r²SCAN run on LaPtIn4 [Cmcm] finished: modulus of rigidity (G) = 32.7 GPa, modulus of elasticity = 86 GPa
r²SCAN run on LuAuGe [P63mc] finished: volume = 21 Å³/atom
GGA-PBEsol run on ordered Sn0.2Ge0.8Te [R3m] finished: enthalpy of formation = -0.1 eV/atom
r²SCAN run on Na2MnWO6 [Fm-3m] finished: volume = 11 Å³/atom
r²SCAN run on LiY2C [P-3m1] finished: modulus of rigidity (G) = 25 GPa, modulus of elasticity = 61 GPa
r²SCAN run on Cu5O2(AsO4)2 [P-1] finished: calculated E_g (direct) = 0.94 eV
PBEsol+DMFT at 600 K run on Mg5Co2O7 [C2/m], double counting: following, kelvin: 600 finished: magnetic-ion character at the poorer band edge in DMFT, set to 0 if gapless or if a wide band determines the gap = 89 %
HSE run on Rb2AuInI6 [C2/m] finished: calculated band gap = 1.4 eV
r²SCAN run on Rb5Te2Br [R3m] finished: volume = 49 Å³/atom
r²SCAN+U run on Na3Cr5O8 [P2/m] (remark: the magnetic order is undecided) finished: net magnetization = 0.3 μ_B/atom
r²SCAN run on Zr5CuSi3 [P63/mcm] finished: enthalpy of formation = -0.7 eV/atom
r²SCAN run on Na4Ca5Mn2Te9 [I4/mmm] finished: volume = 30 Å³/atom